Q: What does PBEsol on rescaled r2SCAN geometries give for a free-standing 1.84 nm thick (111) film of cobalt disilicide (Fm-3m, cubic) (18-atomic-layer slab, both surfaces Si-terminated, unrelaxed spacing of 0.77 Å to the subsurface Co layer, ordered F adlayer (8.2 atoms/nm²) on the top surface, T = 300 K, transport along [10-1]) (remark: not checked against measurements; partly reconstructed from the ideal cut)?
A: The ballistic conductance per width (Fermi level shifted by -0.2 eV) is 17.6 G₀/nm, the ballistic conductance per width (Fermi level shifted by -0.1 eV) is 17.0 G₀/nm, the ballistic conductance per width (Fermi level shifted by +0.1 eV) is 15.6 G₀/nm and the ballistic conductance per width (Fermi level shifted by +0.2 eV) is 14.3 G₀/nm.

Task: estimate the PBEsol on rescaled r2SCAN geometries result for a free-standing 1.78 nm thick (111) film of iridium (Fm-3m, cubic) (slab of 8 atomic layers, ordered N adlayer (7.8 atoms/nm²) on the top surface, 300 K, transport along [1-21]) (remark: not checked against measurements).
Answer: ballistic conductance per width 33.7 G₀/nm, ballistic conductance per cross-sectional area 1.48 ×10¹⁵ S/m², ratio to the bulk's ballistic conductance per area 0.729, ratio to the bulk's conductivity (at the same constant relaxation time) 0.545 and ratio to the clean film's ballistic conductance (along the same crystal direction) 0.881